Calculated properties

Compound  Symmetry  Case  Theory  Result
BaSr2Mg2Cu2P4  P-3  (11-23) surface  r2SCAN  surface energy 0.71 J/m2
tetragonal Bi₉VO₁₆  P4̄, No. 81  -  HSE06  calculated least direct gap 3.46 eV; calculated band gap with spin-orbit coupling 2.96 eV
trigonal ThMg₂Si₂  P3̄m1, No. 164  -  r2SCAN  density 4.71 g/cm³; cohesive energy 4.17 eV/atom
triclinic Ag₈CuMg₁₅Ga₇TiS₃₂  P1, No. 1  (101̄) facet  r2SCAN  surface energy 0.57 J/m2
orthorhombic Sc₂WN₄  Pnma, No. 62  -  HSEsol  net moment 0.00 μB/atom
hexagonal HgCd₃  P6₃/mmc, No. 194  -  r²SCAN+rVV10  net moment 0.00 μB/atom
monoclinic Pd₄Pt₃In  C2/m, No. 12  -  r2SCAN  shear modulus 60 GPa; Young's modulus 163 GPa
rhombohedral Sc₇AlO₁₂  R3̄, No. 148  -  HSE06  net moment 0.00 μB/atom
orthorhombic Cd₅(SH)S₄Cl  Pmn2₁, No. 31  -  HSE06+D3  calculated least direct gap 2.24 eV; density 4.64 g/cm³; energy above competing phases 7 meV/atom
AgIn5Hf2(BO3)8  P63/m  (0001) surface  r2SCAN  ionization energy 5.22 eV
orthorhombic CaSmPt₂  Amm2, No. 38  -  r2SCAN  energy of formation -1.15 eV/atom
hexagonal HgPt₄Te₃  P6₃/mmc, No. 194  -  r2SCAN  net moment 0.00 μB/atom